Computed values

Task: estimate the rev-vdW-DF2 result for the band of the antisymmetric Sn-N stretch of N bonded to two C and Sn (mixed with the skeletal bend at N bonded to two C and Sn; 2 modes per cell) at the reacting site after the step O-SiMe3* + Sn(NMe2)4 → O-Sn(NMe2)3* + SiMe3(NMe2) (earlier: SiMe3(NMe2) binds at O-H and loses NMe2 as HNMe2) on Q³ α-cristobalite SiO2(101) surface (4.9 SiOH nm⁻²) (1.6 nm² cell) (remark: the product may have lower forms).
Answer: mean bond length ⟨r⟩ of the stretching bonds 2.065 Å